DFT results

C2H8N6NiS2 in P2_1/c was studied in r²SCAN+rVV10 (remark: doubtful), where its hole effective mass (harmonic mean over directions) equals 4.524 m0.
Within Stillinger-Weber (force field), Hg2Zn2S3Te in R3m (-0.5% (11-20) biaxial strain) is found to have a V/N of 24 Å³ per atom.
Within PBEsol, Au8Zn2Tl intermetallic in C2/m is found to have a DOS within ~0.4 eV of E_F of 0.276 states/eV per atom.
In3Al2N5 (indium aluminum nitride) in C2/m was studied in HSE06, where its theoretical min. direct gap equals 2.816 eV. Experimentally, Al0.40In0.60N (alloy, P63mc) has an optical gap of 2.3 eV (film, 298 K, apparent gap, high residual carrier concentration, optical transmittance).
Within PBEsol, LaSrZn2Sn2 intermetallic in P-3m1 is found to have a ΔH_f of -0.6 eV/atom.
Cs4BiAsO5 in Cm was studied in v2-sregTM, where its theoretical min. direct gap equals 2.656 eV.
Within LDA, CaCdMo2O8 (calcium cadmium molybdenum oxide) in I-4 (at the lattice parameters of SrCaMo2O8) is found to have an electron band mass of 0.99 m0.
Pt2Al3 intermetallic in P6_3/mmc was studied in HSE06, where its theoretical band gap E_g equals 0.0 eV.
SrAuAs (strontium gold arsenide) in P-6m2 was studied in HSE03+SOC, where its V/N equals 25 Å³ per atom.
TiTa2Mo5 intermetallic in I4/mmm was studied in LDA, where its DOS within ~0.2 eV of E_F equals 0.767 states/eV per atom.
Within AM05, Mg2ZnBN3 in P6_3/mmc is found to have a Hill-averaged shear modulus G_H of 37.21 GPa, a modulus of elasticity (Hill average) of 101.0 GPa, a stiffness matrix element C11 of 181.9 GPa, a stiffness matrix element C12 of 98.57 GPa and a stiffness matrix element C13 of 62.42 GPa.
ZrTiSn2Se2 (zirconium titanium tin selenide) in P4mm was studied in PBEsol+DMFT, where its long-time d-shell moment in the paramagnet (maximum over sites) equals 0.310 μB, its largest instantaneous d-shell magnetic moment equals 1.628 μB and its quasi-particle mass in units of the bare band mass equals 1.220.
Within HSE06, Na3BrI2 in P1 (Cm-type order, 56% pairs of dissimilar atoms) is found to have a theoretical band gap E_g of 4.7 eV.
Within SevenNet-0 (machine-learned potential), Y4IrS3 (yttrium iridium sulfide) in Cmmm is found to have a Hill-averaged shear modulus G_H of 30.60 GPa, a modulus of elasticity (Hill average) of 80.74 GPa, a ν_H of 0.320, a polycrystalline longitudinal sound velocity of 4.379 km s⁻¹, a speed of sound (shear waves, polycrystal) of 2.255 km s⁻¹ and a Debye temperature (elastic) of 267.4 K.
Within HSE06, Sr4CrFeO6 in C2/m (-1.6% uniaxial strain along [001]) is found to have a theoretical band gap E_g of 1.7 eV.
Within PET-MAD-S 1.6 (machine-learned potential), Ag3BiSe4 (silver bismuth selenide) in P-43m is found to have a V/N of 28 Å³ per atom.